{"formula": "rhombohedral Ti₆V₇", "sg": "R3̄m", "case": "neutral point defect Va_Ti (15-fold site), supercell of 52 atoms", "xc": "r2SCAN+D3(BJ)", "near-Fermi-level density of states (DOS, window half-width ≈ 0.4 eV) [states/eV per atom]": 1.617}
{"formula": "tetragonal MgWPt₂", "sg": "P4/mmm", "case": "point defect Pb_Mg, 1 in every 8 substituted", "xc": "r2SCAN-L", "remark": "doubtful: it includes the strain energy of another functional's geometry", "substitutional energy [eV]": 2.04}
{"formula": "monoclinic Zn₂Sn₂NAs₃", "sg": "C2", "case": "point defect Ge_As (site 1 of 2), 1 in every 12 substituted", "xc": "hybrid DFT (HSE06)", "calculated electronic gap between occupied and empty levels [eV]": 0.101, "total magnetization of the cell [μB]": 1, "largest local spin magnetic moment μ_spin [μB]": 0.255}
{"formula": "monoclinic Mn₂ZnGa₉", "sg": "Cm", "case": "dopants on nearby sites", "xc": "DFT (PBEsol)", "unit-cell edge length a [Å]": 8.846, "b-axis lattice constant [Å]": 8.899, "lattice constant c [Å]": 9.621, "minimum distance between the two zinc atoms [Å]": 2.607}